- reaction Ir(cod)(Cp)* + O* → Ir(Cp)* + cyclo[CH(O)CH2CH2CHCHCH2CH2CH]* on Ir(111), cod: 1,5-cyclooctadiene: RPBE//rev-vdW-DF2 (remark: the path may rise further; only an estimate, as no saddle converged; the top lies below the separated reactants or products) reaction barrier referenced to the separately adsorbed reactants -0.04 eV
- step RhCl(CO)2* + Si* → Rh(CO)2* + SiCl* on Rh(111) with a preadsorbed Si coverage of 9.9 nm⁻², 1.01 nm² cell: rev-vdW-DF2 (remark: this method missed its lab check on clean surfaces' barriers; a pose with a barely broken bond is lower; an adsorbed state may be short-lived; it may split as it lands; the surface itself rearranges; the path may rise further; only an estimate, as no saddle converged) reaction barrier referenced to the separately adsorbed reactants 0.01 eV